| compound | space group | functional | bulk modulus K [GPa] |
|---|---|---|---|
| Pb2Sn3O8 | C2/m | GGA-PBEsol | 80 |
| MgCo2Pd9 | I4/mmm | EAM (force field) | 181 |